DFT-r2SCAN run on BaCoN in Pnma, No. 62, V_N×, N-rich finished: formation energy = 2.8 eV
r²SCAN, harmonic run on Ag2Pd2O7 in Fd-3m finished: lowest optical phonon at Γ (negative if imaginary) by r2SCAN = 114 cm⁻¹, highest phonon at Γ without the LO shift by r2SCAN = 695 cm⁻¹, lowest phonon among the waves that double the cell (negative if imaginary) by r2SCAN = 61 cm⁻¹, most imaginary phonon (negative, or 0 if there is none) by r2SCAN = 0 cm⁻¹, top of the phonon spectrum by r2SCAN = 714 cm⁻¹, mean phonon frequency by r2SCAN = 347 cm⁻¹
r²SCAN (on a learned potential's structures, which DFT didn't relax again where its forces were small, with any size correction from that potential's own relaxations) run on BiGaTeO6 in P-31c, No. 163, ion: O, by: vacancy, directions: 1 (remark: here with no correction for the supercell's size) finished: migration barrier for O by vacancies along the easiest path = 1.75 eV
r²SCAN+D4 run on TaMoSb3S4 in P-1, No. 2 finished: volume = 23 Å³/atom
evGW0 run on α-quartz SiO2 in P3221 finished: calculated band gap = 10.1 eV [measured: band gap = 8.9 eV (α-quartz)]
DFT-r2SCAN run on Sc3SiS2 in Immm, No. 71 finished: bulk modulus = 94 GPa
DFT-r2SCAN run on PtTi2O6 in P-31m finished: volume = 10 Å³/atom
DFT-r2SCAN run on Na3Ge5TaO14 in P321 finished: formation energy = -2.1 eV/atom